## InAu2Ni [P4/mmm, no. 123], neutral Ni-on-In antisite defect (NiIn), 32-atom cell, chemical potentials of the pure elements
r2SCAN+rVV10 results
defect formation energy: 0.92 eV